## orthorhombic magnesium silicon nitride
a search for surface states (r2SCAN) results
calculated extent of unoccupied surface states into the band gap: 1.30 eV
calculated extent of occupied surface states into the band gap: 0.76 eV
calculated total extent of surface states into the band gap: 2.06 eV

## Sc2TiO5 in #36
a search for surface states (r2SCAN) results
remark: may differ on a face or cut of like energy
calculated extent of unoccupied surface states into the band gap: 0.00 eV
calculated extent of occupied surface states into the band gap: 0.32 eV
calculated total extent of surface states into the band gap: 0.32 eV